Calculated properties

r2SCAN+rVV10 gives the (10-10) surface of CuMg3AlTe5 (P3m1) (remark: may be polar) a surface energy of 0.49 J/m2. HSE06 predicts that AgMgBeAlTe4 (Pc) has a theoretical band gap of 2.87 eV. r2SCAN predicts that InAlP2 (I-42d) has a density of 3.69 g/cm³ and a cohesive energy of 3.75 eV/atom. r2SCAN+rVV10 gives β-PbO (Pbcm) a shear modulus of 15 GPa and a Young's modulus of 38 GPa. r2SCAN gives Pd15Se2 (Pmma) (remark: the magnetic order is undecided) a largest atomic moment of 0.46 μB, a magnetisation of 0.15 T, a size of the spin polarisation at Fermi level of 49 % and a lead of parallel spins over the best other order of 0.0 meV per magnetic atom. r2SCAN gives LiInO2 (R-3m) a magnetic moment of 0.00 μB/atom. r2SCAN+rVV10 gives the (010) surface plane of Cs8TlPb8Br23 (Cm) a surface energy of 0.23 J/m2. r2SCAN+rVV10 predicts that NiIn8Se6 (Pnnm) has a shear modulus of 16 GPa and a Young's modulus of 41 GPa. r2SCAN+rVV10 gives NaLi2Ti4Nb4Ga9 (P4/nmm) a volume of 17.2 Å³/atom. r2SCAN gives TiNiPd2 (P4/mmm) a shear modulus of 96 GPa and a Young's modulus of 249 GPa. the study of a defect (r2SCAN, against HSE06's band edges) predicts that the point defect H_i in LiBeSnPN4 (I-4) has a defect's formation energy in mid-gap, under the growth that favours it of 1.20 eV. r2SCAN+U predicts that FeO (I-4m2) has a density of 4.98 g/cm³ and an energy above competing phases of 69 meV/atom. In experiments on FeO (wüstite, Fm-3m), the density is 5.7 g/cm³. r2SCAN+rVV10 gives Rb2NaBi (P63/mmc) a volume of 42.5 Å³/atom. r2SCAN+rVV10 gives the (100) surface plane of Cs2PdBi2 (Cmce) an ionization potential of 2.35 eV. PBEsol predicts that NaSr4B3N6 (Im-3m) has a density of 3.88 g/cm³ and an energy above competing phases of -49 meV/atom. Measurements on NaSr4B3N6 (Im-3m) find a density of 3.754 g/cm³ (cubic, calculated from X-ray cell). PBEsol predicts that Li2NiGa (F-43m) has a density of 4.84 g/cm³, an energy above competing phases of 8 meV/atom and a states at Fermi level of 0.44 per eV per atom.